Computed values

crystal, space group, system, functional, remark, work function [eV], experiment
MgTiAgTl (110), F-43m, 7.2 Å thick, r²SCAN, -, 4.20, -
HfNbC₂ (11-20), R-3m, 8.0 Å thick, rev-vdW-DF2, -, 3.93, -
O2-lithium cobalt dioxide (11-20), P6₃mc, 4.2 Å thick, PBEsol, -, 4.56, LiCoO2 (R-3m): work function = 4.36 eV (p-type)
HfZrNbN3, Imm2, "(010) surface, 9.0 Å film", PBEsol, -, 2.46, -
rock-salt scandium(III) nitride (001), Fm-3m, 8.9 Å thick, PBE+rVV10L, -, 3.55, -
Hf₃NbC₄ (11-20), R-3m, 8.1 Å thick, r²SCAN, -, 3.58, -
TiIrO₄ (010), Cmmm, 9.7 Å thick, PBE, -, 5.68, -
NiCoS₂ (10-10), P-3m1, 11.6 Å thick, PBEsol, -, 5.35, -
TaAsP, -, "(100)-oriented slab, ca. 12 Å thick, in the ordered crystal's own setting, outermost As sites occupied by Sb", RPBE, -, 4.64, -
yttrium dodecaboride (001), Fm-3m, 7.5 Å thick, PBE, -, 5.19, YB12 (Fm-3m): work function = 4.59 eV (298 K)
Mo₂CoS₄ (100), C2/m, 5.5 Å thick, PBE, -, 3.82, -
Ni3Sn4, C2/m, "(110) surface, 3.8 Å film", PBEsol, -, 4.44, -
TiTaAl₄ (010), Amm2, 5.8 Å thick, r²SCAN, -, 4.35, -
ZrTa₂C₃ (10-10), P-3m1, 8.3 Å thick, r²SCAN, -, 4.53, -
Ni₂CuSn (100), Ama2, 6.4 Å thick, PBE, -, 4.60, -
rutile VO2, P42/mnm, "(001) surface, 5.7 Å film", PBE, -, 4.87, VO2 (P21/c): work function = 4.81 eV
TiTaSi₄ (010), Amm2, 3.5 Å thick, r2SCAN+SOC, -, 4.73, -
HfTiS₂Se₂, Pm, "2D slab, 2-layer", PBE+D3(BJ), -, 5.35, -
CoCu, P-6m2, "(11-20) surface, 3.7 Å film", PW91, -, 4.18, -
CoNiSi2, Pmc21, "(010) surface, 5.8 Å film", PBE, -, 4.29, -
Pb₃STe₂ (10-10), P-3m1, 3.9 Å thick, PBEsol, -, 4.18, -
Ge₄SiC₃ (11-20), P3m1, 5.0 Å thick, PW91, -, 4.50, -
TaNbCN (11-20), R3m, 9.4 Å thick, RPBE, -, 3.69, -
tantalum disulphide, -, "neutral S vacancy in a sheet, supercell of 36 atoms", r²SCAN, doubtful, 5.15, -
TiReSi, -, "(10-10)-oriented slab, ca. 8 Å thick, in the ordered crystal's own setting, outermost Re sites occupied by Co", r2SCAN+SOC, -, 4.23, -
PbBi (110), P4/mmm, 15.0 Å thick, r2SCAN+SOC, -, 3.99, -
FeB-type hafnium monosilicide (100), Pnma, 13.6 Å thick, PBE, -, 2.70, -
W3Ni, Pm-3m, "(111) surface, 8.9 Å film", PBEsol, -, 5.11, -
body-centered cubic elemental potassium (110), -, 14.8 Å thick, vdW-DF2, "doubtful: the k-mesh, or the interpolation on it, may be too coarse", 1.32, "work function = 2.39 eV (single crystal, (110) face)"
Hf₂ZrC₃ (10-10), P-3m1, 11.3 Å thick, r²SCAN, -, 3.83, -
ordered Sn₀.₅Ge₀.₅ (0001), R-3m, "film thickness: 14.1 Å, termination: H", LDA, -, 4.57, -
carbon, -, 2D slab, HSE06, doubtful, 4.27, -